Compound & Space group & Functional & Result \\
\hline
trigonal BeCd$_{2}$Zn$_{3}$Te$_{6}$ & #156 & rVV10 & V/N 30.9 Å^3/atom \\
tetragonal Nb$_{3}$Cu$_{2}$ & #139 & SevenNet-l3i5 (machine-learned potential) & bulk modulus 173 GPa \\